With PBEsol, we obtain for the band of the antisymmetric N-C stretch of CH3 bonded to N (mixed with the skeletal bend at Si bonded to N and three Si; rock of CH3 bonded to N; one mode per cell) at the reacting site after the step SiMe3(NMe2) → SiMe3* + NMe2* on p(2×2) buckled-dimer reconstruction of clean Si(100) (1.2 nm² surface cell) (remark: not checked against measurements; the product may have lower forms) an infrared intensity per cell for polarization perpendicular to the surface of 2.3 km/mol.